First-principles data

Cd4Hg4SSe4Te3 in Imm2, No. 44
functional: Stillinger-Weber (force field)
K0: 49 GPa

Cd4Hg4Te7Se in P3m1
functional: MACE-MPA-0 (machine-learned potential)
K0: 34 GPa

CdO8W2Zn in P2, No. 3
functional: DFT (PBE)
K0: 105 GPa

Na4Mg4SbP3 in Cm
functional: MACE-MPA-0 (machine-learned potential)
K0: 26 GPa